With PBEsol, we obtain for Pb2CdSnSe4 (space group P2/m) a Voigt–Reuss–Hill shear modulus of 25.17 GPa, a Young's modulus E in the Hill approximation of 65.87 GPa, a polycrystalline Poisson's ratio ν (Hill average) of 0.308, an aggregate compressional wave velocity VP of 3.459 km/s, a transverse elastic wave velocity in the polycrystal of 1.821 km/s and a θD from elastic constants of 203.9 K.
With revTPSS, we obtain for Rh4AgLi (space group Pmmm) (+2.4% shear strain between [010] and [001]) a DOS within ~0.2 eV of EF of 1.146 states/eV per atom.